Calculated properties

* Al2Ge5O13 (C2/c): r2SCAN+rVV10 volume 9 Å³ per atom
* zirconium thallium carbide (Zr3TlC2) (P6_3/mmc): DFT (r2SCAN) calculated band gap 0.0 eV
* TaW4Pt7 (C2), (10-1) surface: DFT (r2SCAN) work function 5.1 eV
* TaSi2N4 (P6_3/mmc), (0001) face: DFT (r2SCAN) ionization energy 5.7 eV
* nickel niobium oxide (NiNb2O6) (Pbcn): r2SCAN+U+rVV10 formation energy -2.6 eV per atom
* calcium scandium selenide (CaSc2Se4) (R-3m): HSE06+D3 magnetic moment 0.0 μB per atom
* BeGeSi29N40 (P1): DFT (r2SCAN) density 3.31 g/cm³, energy above competing phases 40 meV/atom, cohesive energy 5.94 eV/atom
* Si2OCl6 (P21/c): r2SCAN+rVV10 volume 26 Å³ per atom
* W8Se11S14 (P-3): hybrid DFT (HSE06) calculated band gap 1.5 eV
* KAgMgSnO4 (P21/c): r2SCAN+rVV10 volume 13 Å³ per atom
* Ti9O17 (Cmcm): DFT (r2SCAN) elongation of the equilibrium shape 1.26, flatness of the equilibrium shape 1.01, share of the equilibrium shape on its main form of face 43 %, mean surface energy of the equilibrium shape 0.80 J/m², formation energy of a 5 nm particle -3.214 eV per atom, sphericity of the equilibrium shape 0.86
* titanium niobium platinum boride (Ti5Nb4Pt6B18) (R-3m), (0001) face: DFT (r2SCAN) surface energy 1.6 J/m²
* potassium platinum telluride (K2PtTe2) (Immm): DFT (r2SCAN) volume 33 Å³ per atom
* Li2TlCa4InO8 (I4mm): hybrid DFT (HSE06) calculated band gap 1.0 eV
* Ta3V2Si3B (P6_3/mcm): DFT (r2SCAN) bulk modulus 232 GPa
* niobium technetium boride (Nb2TcB2) (P4/mbm): DFT (r2SCAN) volume 12 Å³ per atom